Crystal & System & Method & Result \\
\hline
Pca2₁ HfO2 & (111) film at +2% biaxial strain & r2SCAN+rVV10 & Hf effective coordination number 6.7; average first-shell bond length of Hf 2.142 Å; O effective coordination number 3.4; average first-shell bond length of O 2.141 Å \\
Pca2₁ Hf0.5Zr0.5O2 & (001) film at -3% biaxial strain, one quasi-random Hf16Zr16O64 cell & r2SCAN+rVV10 & Hf effective coordination number 6.8; average first-shell bond length of Hf 2.109 Å; Zr effective coordination number 6.8; average first-shell bond length of Zr 2.120 Å; O effective coordination number 3.4; average first-shell bond length of O 2.112 Å \\
O-deficient orthorhombic Pca2_1 Hf0.5Zr0.5O2 with uncompensated vacancies on 3.12% of the O sites & (111) film at -2% biaxial strain, one quasi-random Hf16Zr16O62 cell & r2SCAN+rVV10 & Hf effective coordination number 6.7; average first-shell bond length of Hf 2.118 Å; Zr effective coordination number 6.4; average first-shell bond length of Zr 2.126 Å; O effective coordination number 3.4; average first-shell bond length of O 2.120 Å \\
tetragonal (P42/nmc) HfO2 with uncompensated O vacancies on 1.56% of the O sites & clamped to the polar phase's (001) plane at -2% biaxial strain, in its own lowest orientation, Hf32O63 cell & r2SCAN+rVV10 & Hf effective coordination number 6.5; average first-shell bond length of Hf 2.131 Å; O effective coordination number 3.3; average first-shell bond length of O 2.131 Å \\